DFT results

Compound & Space group & Functional & Result \\
\hline
Sn3PtS4Se2Te2 & P1 & HSE06+D3(BJ) & formation energy per atom -0.45 eV per atom \\
Ga5Al2PAs6 & R3m & HISS+SOC & atomic volume 22.1 Å^3/atom \\